First-principles data

At the HSE06 level, As6BeSi3Zn2 [Fdd2] shows a calculated least direct gap of 1.68 eV.
According to r2SCAN+rVV10, Ga4P3Sb [P63mc] has a magnetic moment of 0.00 μB/atom.